Computed values

polar orthorhombic ZrO2 (space group 29) with cation-site La at 6.25% and compensating O vacancies on 1.56% of the O sublattice, single-domain (001) epitaxial film at +3% in-plane biaxial strain, single Zr30La2O63 SQS, 1 ∥ long axis, 3 ∥ polarization defined relative to the fluorite phase
functional: r2SCAN+rVV10
clamped-ion piezoelectric constant e33: 0.52 C/m²
internal-strain part of the piezoelectric constant e33: -3.11 C/m²
clamped-ion elastic constant C33: 381 GPa

SiMe3(NMe2) adsorbed on hydroxylated wurtzite ZnO(10-10), with 3.0 terminal OH, 3.0 bridging OH and 3.0 H2O per nm², undissociated, 0.75 molecules/nm²
functional: r2SCAN+rVV10
net Bader charge on the adsorbate: 0.05 e
vacuum level shift on adsorption: -0.34 eV

Si(001)-(2×1) with all other surface sites capped by Cl, reaction SiH2Cl2(g) → SiHCl2* + H* (dissociative adsorption) at the two atoms of one dimer (bare Si and bare Si), 2.36 nm² supercell
functional: transition-state theory on rev-vdW-DF2//r2SCAN+rVV10
remark: r2SCAN+rVV10 missed its lab check on barriers
log10 of the rate constant of crossing the barrier in s⁻¹ (from the adsorbed state, 800 °C): 10.3
log10 of the rate constant of crossing the barrier in s⁻¹ (from the adsorbed state, 1000 °C): 10.6

the gas-phase addition WOF4 + SiH2Cl2 → W(SiH2ClO)ClF4
functional: ωB97X-D3(BJ)
reaction entropy at 298 K and 1 bar: -154.2 J/(mol K)
zero-point contribution to the reaction enthalpy: 4.2 kJ/mol

bare α-Al2O3(0001), C atom (bonded to 3 H and Si; one of 3 alike) of intact adsorbed SiMe3Cl, coverage 0.73 per nm²
functional: r2SCAN+rVV10
remark: at best metastable, as a reacted form is lower
bond length C-H: 1.09 Å
bond length C-Si: 1.85 Å
height above the adsorbate-free surface's top heavy atom: 3.0 Å

CaAu4Cd2 [I4/mmm], r2SCAN structure
functional: HSE06
product ρλ of resistivity and mean free path (constant mean free path, along a): 14.5 ×10⁻¹⁶ Ω m²
product ρλ of resistivity and mean free path (constant mean free path, along c): 16.3 ×10⁻¹⁶ Ω m²
product ρλ of resistivity and mean free path (constant mean free path, from the conductivity's mean over directions): 15.1 ×10⁻¹⁶ Ω m²

ordered Ge0.25Si0.75 [P-4m2, No. 115], substitutional yttrium impurity at the germanium site, alloy with ordered site occupancies
functional: DD-RSH-CAM
distance from the Y atom to its nearest neighbour, Si (charge 0): 2.73 Å
displacement of the Y atom from the lattice site (charge 0): 0.93 Å
distance from the Y atom to its nearest neighbour, Si (charge -1): 2.76 Å
displacement of the Y atom from the lattice site (charge -1): 0.98 Å

gaseous hafnium tetrafluoride (HfF4), F atom (bonded to Hf; one of 4 alike), isolated molecular species
functional: RPBE ΔSCF on r2SCAN+rVV10 geometries
remark: its lab check passed, but lacked some of these elements
core-level F 1s binding energy (from the vacuum level, calibrated to one measured line): 692.42 eV
core-level F 1s binding-energy shift (relative to F bonded to H in gaseous HF): -1.89 eV

XeF2 on p(2×2)-O/Ru(0001), 0.25 ML O in hcp hollows, coverage 0.99 per nm², reacted: split into Xe (on Ru) and 2 × F (on Ru), 2 Xe-F bonds opened
functional: rev-vdW-DF2
remark: not checked against measurements
reactive adsorption energy from the gas (negative if exothermic): -4.89 eV

amorphous Si3N4 with surface densities of 4.3 NH2 and 4.3 NH per nm², reaction N-H* + SiH3(NSi2H6) → N-SiH2(NSi2H6)* + H2, 1.16 nm² supercell, gas pressure 10 Pa
functional: transition-state theory on ωB97M-V//r2SCAN+rVV10
remark: not checked against measurements; its edge-sharing tetrahedra may be unusually reactive; one patch of a glass that a learned potential made; the slab has a lower form; with estimated vibrations
Arrhenius activation energy of desorption of the gaseous product (250 °C): 0.01 eV
log10 of the rate constant of desorption of the gaseous product in s⁻¹ (250 °C): 12.5

aluminum nitride [P6_3mc, No. 186], cleavage through a sheet of P on N sites in the (10-10) plane, WZ phase, P coverage of the plane 1.62 nm⁻² = 1 per 4 primitive surface cells, cell charge q = 0, interlayer distance at the cut 1.79 Å, both surfaces Al–N terminated
functional: r2SCAN
traction (at a rigid opening of 0.25 Å): 36.0 GPa
traction (at a rigid opening of 0.45 Å): 42.0 GPa
traction (at a rigid opening of 0.65 Å): 39.8 GPa
traction (at a rigid opening of 0.9 Å): 32.6 GPa
traction (at a rigid opening of 1.4 Å): 17.7 GPa
traction (at a rigid opening of 2.2 Å): 5.46 GPa

interstitial O in amorphous InGaZnO4, at a site where it rests at charge 0 as a peroxide ion, with O bonded to In at 2.16 Å, In at 2.40 Å, and O bonded to Ga at 1.86 Å, In at 2.24 Å
functional: HSE06
remark: a learned potential made the glass; not checked against measurements, and a related check on crystals missed; a single hole may be bound too weakly; one site in one model
effective correlation energy U: -0.62 eV

amorphous multicomponent oxide with In, Ga and Zn cations in a mole ratio of 1:2:1, Zn atom (bonded to 4 O at 1.95 to 1.98 Å), undefected host, quenched structure no. 1
functional: r2SCAN
remark: such values missed their lab check; a learned potential made the glass
quadrupole coupling C_Q of ⁶⁷Zn: -6.0 MHz
field-gradient asymmetry η: 0.61

decomposition of surface-bound C2H5 to surface-bound CH3CH and hydrogen adatom on Ni(111)
functional: harmonic transition-state theory on RPBE//rev-vdW-DF2
log10 of the forward rate constant in s⁻¹ (200 °C): 9.1
log10 of the forward rate constant in s⁻¹ (300 °C): 9.8
log10 of the forward rate constant in s⁻¹ (400 °C): 10.3
log10 of the backward rate constant in s⁻¹ (300 °C, per site at unit coverages): 7.4

gaseous WF5(OEt), name: ethoxopentafluorotungsten
functional: binary-encounter-Bethe (BEB) theory on Hartree-Fock orbitals with an ωB97M-V threshold
remark: not checked against measurements; Hartree-Fock's electronic state may differ from DFT's
peak total electron-impact ionization cross section: 13.6 Å²
electron energy at the peak of the ionization cross section: 110 eV

HCHO(ads) on RhAl(110) with Al/Rh termination
functional: rev-vdW-DF2
shortest bond from adsorbate C to surface Rh: 2.14 Å
shortest bond from adsorbate O to surface Al: 1.84 Å
shortest bond from adsorbate O to surface Rh: 2.31 Å
C-H bond length within the adsorbate: 1.10 Å
C-O bond length within the adsorbate: 1.42 Å

nickel monoaluminide [Pm-3m, No. 221], Br trapped at a vacancy of Ni, Br with 8 Al and 6 Ni neighbors, including Ni vacancy formation, chemical potentials from gaseous Br2 for Br and the pure element for Ni
functional: RPBE on rescaled r2SCAN geometries
remark: not checked against measurements
solution energy (without zero-point energy): 4.78 eV
solution energy (with zero-point energy from r2SCAN): 4.79 eV

polar orthorhombic (Pca21) Hf0.5Zr0.5O2 with C on 3.12% of the cation sites, stress-free, one SQS (Zr16Hf15CO64), homogeneous switching, polar layers become spacers and spacers become polar
functional: LDA
remark: the same calculation in r2SCAN+rVV10 missed its lab check; real films switch at far lower fields
intrinsic coercive field from the path's steepest slope (forward): 13.6 MV/cm
intrinsic coercive field from the path's steepest slope (backward): 6.7 MV/cm

cubic Y2O3 [Ia-3], Ti on Y's site, on the 8a site with 6 O neighbours at a mean 2.28 Å
functional: r2SCAN with HSE06 band edges
remark: a further charge may be stable; this method missed its lab check
highest stable charge: 1 e

the gas-phase dissociative ionization e⁻ + CHF2CH2 → CHF2 + CH2⁺ + 2 e⁻, parent molecule: 2,2-difluoroethyl radical
functional: r2SCAN-D4//ωB97X-D3(BJ)
remark: not checked against measurements
thermochemical threshold energy at 0 K: 14.76 eV

gaseous H2O2, N2 bath gas at 100 Pa, reactant at 10 Pa
functional: unimolecular rate theory on r2SCAN-D4//PBE0-D3(BJ)
remark: the same calculation in ωB97M-V missed its lab check on main-group rates; faster routes may be missing
log10 of an upper bound on the total one-step unimolecular decomposition rate in s⁻¹ (100 °C): -16.0
log10 of an upper bound on the total one-step unimolecular decomposition rate in s⁻¹ (200 °C): -10.5
log10 of an upper bound on the total one-step unimolecular decomposition rate in s⁻¹ (300 °C): -7.0
log10 of an upper bound on the total one-step unimolecular decomposition rate in s⁻¹ (400 °C): -4.5
temperature at which an upper bound on the total one-step unimolecular decomposition rate reaches 0.01 s⁻¹: 550 °C

Mn at the Σ3 (111)[1-10] symmetric tilt grain boundary (coherent twin) in fcc Cu, substituting for Cu, 3.01 solute atoms per nm²
functional: LDA + Landauer transport
remark: the same calculation in r2SCAN missed its lab check on pure metals' clean boundaries; the solute hardly binds there; the solute's site lies off the boundary plane; what a magnetic solute adds depends strongly on the functional; may not be converged
specific resistance added to the clean boundary's: 0.174 fΩ m²
specific resistance: 0.199 fΩ m²
mean electron reflection probability: 18.2 %
Landauer conductance per area: 0.9131 ×10¹⁵ S/m²

one Ni atom on a substrate-free GaS single layer with an isolated S vacancy in the uppermost S plane, adsorption site on approach from below
functional: r2SCAN+rVV10
remark: this method missed its lab check
height above the sheet's mid-plane: -2.20 Å

gas-phase dissociative electron attachment e⁻ + GaMe2(AsH3) → GaMe(AsH3)⁻ + CH3
functional: CCSD(T)//ωB97X-D3(BJ)
remark: not checked against measurements
thermochemical threshold energy at 0 K: 1.48 eV